First-principles data

OFR2 predicts that NiSi2P3 in Cm has a density of states within about 0.4 eV of the Fermi level of 0.310 states/eV per atom. PBEsol predicts that Ca3BeN2O in P4/mmm has an elastic constant C13 of 48.67 GPa, an elastic constant C33 of 225.1 GPa, an elastic constant C44 of 27.28 GPa, a Poisson's ratio (Hill average) of 0.283, a longitudinal speed of sound in a polycrystal of 7.485 km/s and a transverse speed of sound in a polycrystal of 4.118 km/s. PBEsol gives ordered RuGe0.5Si0.5 in P21 (+2.4% biaxial strain in the (010) plane) a volume of 13.8 Å³/atom. PET-OMat-S (machine-learned potential) gives UNiP2 in P4/nmm a lowest optical phonon at the zone centre (negative if imaginary) of 79.96 cm⁻¹. DD-RSH-CAM predicts that Rb2UO4 (rubidium uranate) in I4/mmm has a computed band gap of 6.21 eV. v2-sregTM predicts that NdZnAl in P-62m has a spin polarisation near the Fermi level of 70.48 % and a largest spin moment on one atom of 3.179 μB. HSE12 predicts that CaHOBr in P63mc has a computed smallest direct gap of 6.183 eV and a hole mass (harmonic mean over directions) of 1.024 m_e. HSE06+D3 gives HfSn2S2Se4 in Cm (+1.6% uniaxial strain along [010]) a computed band gap of 1.29 eV. HSE06 gives Ti2NbCu6Al3 in P4/mmm (-1.5% biaxial strain in the (001) plane) a computed band gap of 0.00 eV. r²SCAN gives Hf8V3CrIr4 in Pm-3m a computed band gap of 0.00 eV. r²SCAN gives Na2PtS2 in Immm a hole mass (harmonic mean over directions) of 1.135 m_e. PET-MAD-S 1.6 (machine-learned potential) gives ordered LaP0.2As0.8 in Immm a volume of 28.7 Å³/atom. r²SCAN predicts that Pd6AuPt in P4/mmm has a density of states within about 0.2 eV of the Fermi level of 1.762 states/eV per atom, a shear modulus (Hill average) of 45.34 GPa, a Young's modulus (Hill average) of 126.1 GPa, an elastic constant C11 of 221.4 GPa, an elastic constant C12 of 178.7 GPa and an elastic constant C13 of 173.7 GPa. r²SCAN gives MgZnLa2Sn2 in Immm a lattice constant a of 4.518 Å, a lattice constant b of 4.542 Å, a lattice constant c of 16.17 Å, a density of 6.054 g/cm³ and a mean distance to the nearest neighbour of 3.125 Å. WC predicts that Hf4MoWPb2 in P4/mmm (+1% biaxial strain in the (100) plane) has a density of states within about 0.2 eV of the Fermi level of 0.521 states/eV per atom. WC predicts that Pb3Sc2O6 in I4/mmm has an energy of formation of -2.20 eV/atom.